compound & space group & method & result \\
\hline
HfZr2C3 & P-3m1 & PET-OMat-S (machine-learned potential) & volume per atom 12.9 Å^3/atom \\
Pb$_2$SnS$_3$ & P$\bar{3}$m1 & PET-OMAD-S (machine-learned potential) & B$_0$ 53 GPa \\
RhCuAl$_4$ & I422 & SevenNet-l3i5 (machine-learned potential) & Voigt–Reuss–Hill shear modulus 21.60 GPa; Hill-averaged Young's modulus 61.13 GPa; elastic constant C$_{11}$ 139.0 GPa; elastic constant C$_{12}$ 125.5 GPa; elastic constant C$_{13}$ 93.57 GPa; elastic constant C$_{33}$ 174.7 GPa \\
Ba$_4$Cl$_5$F$_3$ & P$\bar{4}$3m & LDA & volume per atom 26.6 Å^3/atom \\